DFT results

Within OFR2, NbPd2CoSi4 (space group Pm) (remark: doubtful: it includes the strain energy of another functional's geometry) is found to have a ΔE_f of -0.41 eV atom⁻¹.
Within r2SCAN, V3CoN2 (space group P6_3/mmc) (remark: doubtful) is found to have a ΔE_f of -0.81 eV atom⁻¹.
Nb2MoIr (space group P4/mmm) was studied in RPA@r²SCAN, where its ΔE_f equals -0.30 eV atom⁻¹.
SrCl2 (space group P-3m1) was studied in PET-OMAD-S+D3(BJ) (machine-learned potential), where its ΔE_f equals -2.59 eV atom⁻¹. In the lab, SrCl2 (Fm-3m) shows a formation enthalpy of -829 kJ/mol (298 K).
Sr2Rh2Pt (space group Immm) was studied in PET-OMat-S (machine-learned potential), where its ΔE_f equals -0.42 eV atom⁻¹.
Within r2SCAN, CaInSn4 (space group Immm) is found to have a ΔE_f of -0.21 eV atom⁻¹.
Within TM, Sr2Mg2SiGe (space group Ima2) (remark: doubtful: it includes the strain energy of another functional's geometry) is found to have a ΔE_f of -0.51 eV atom⁻¹.
Within PBEsol, V5Ir (space group Cmmm) is found to have a ΔE_f of -0.30 eV atom⁻¹.
BaBi2S4 (space group Cmcm) was studied in PBEsol, where its ΔE_f equals -0.92 eV atom⁻¹.
Within r2SCAN, RbGeTe2 (space group I4/mcm) is found to have a ΔE_f of -0.56 eV atom⁻¹.
AuIn4 (space group I4_1/a) was studied in MACE-MPA-0 (machine-learned potential), where its ΔE_f equals -0.12 eV atom⁻¹.
Within LDA, Zn2Hg2Se3S (space group Pm) (remark: doubtful: it includes the strain energy of another functional's geometry) is found to have a ΔE_f of -0.44 eV atom⁻¹.